{"formula": "Mg3Pt3As4", "sg": "P-43m", "xc": "PBEsol", "density of states within about 0.2 eV of the Fermi level [states/eV per atom]": 0.521}
{"formula": "ordered Cu3Sn0.5Si0.5", "sg": "Pmm2", "xc": "AM05", "density of states within about 0.2 eV of the Fermi level [states/eV per atom]": 0.237}
{"formula": "AlGaNAs", "sg": "Pmm2", "case": "+1.5% uniaxial deformation along [100]", "xc": "PBE", "remark": "doubtful", "density of states within about 0.2 eV of the Fermi level [states/eV per atom]": 0.135}
{"formula": "SnNiAg2", "sg": "Fm-3m", "xc": "LDA", "density of states within about 0.2 eV of the Fermi level [states/eV per atom]": 0.485, "mean Fermi velocity [10⁵ m/s]": 6.705}
{"formula": "W4VN5", "sg": "P-6m2", "case": "-1.5% isotropic strain within the (0001) plane", "xc": "PBE", "density of states within about 0.2 eV of the Fermi level [states/eV per atom]": 0.452, "energy relative to the unstrained cell [meV/atom]": 9.820, "mean in-plane stress, positive in tension [GPa]": -10.67}
{"formula": "Sn2Ni2Cu3Ag", "sg": "Pm", "case": "+1% isotropic strain within the (001) plane", "xc": "PBEsol", "density of states within about 0.2 eV of the Fermi level [states/eV per atom]": 0.440, "energy relative to the unstrained cell [meV/atom]": 1.806, "mean in-plane stress, positive in tension [GPa]": 2.031}
{"formula": "Re3V3Pt2", "sg": "P-6m2", "case": "on the lattice of Re3Mn3Pt2", "xc": "revPBE", "density of states within about 0.2 eV of the Fermi level [states/eV per atom]": 1.093}
{"formula": "SnGa", "sg": "P63/mmc", "xc": "LDA", "density of states within about 0.2 eV of the Fermi level [states/eV per atom]": 0.438, "mean Fermi velocity [10⁵ m/s]": 10.79}
{"formula": "RuTi", "sg": "Pm-3m", "case": "using the HfRu cell parameters", "xc": "PBE", "density of states within about 0.2 eV of the Fermi level [states/eV per atom]": 0.281, "mean Fermi velocity [10⁵ m/s]": 5.846, "Drude plasma energy (mean over directions) [eV]": 3.820, "resistivity times mean free path, ρλ (mean over directions) [10⁻¹⁶ Ω m²]": 20.23}
{"formula": "VZr3N", "sg": "Cmcm", "xc": "PBEsol", "density of states within about 0.2 eV of the Fermi level [states/eV per atom]": 0.893, "spin polarisation near the Fermi level [%]": 6.03, "largest spin moment on one atom [μB]": 1.657}
{"formula": "PdPt3GeSi3", "sg": "Pm", "xc": "PBEsol", "density of states within about 0.2 eV of the Fermi level [states/eV per atom]": 0.242}
{"formula": "WPI", "sg": "P-6m2", "case": "at a pressure of 1 GPa", "xc": "LDA", "density of states within about 0.2 eV of the Fermi level [states/eV per atom]": 0.527}